DFT results

Compound & Symmetry & Method & Hole eff. mass (9° from a) [m_e] & Hole effective mass at 12° from the normal to the ac plane [m_e] \\
\hline
triclinic C12H20N2O2 & P-1 & r2SCAN+rVV10 & 1.7 & 4.5 \\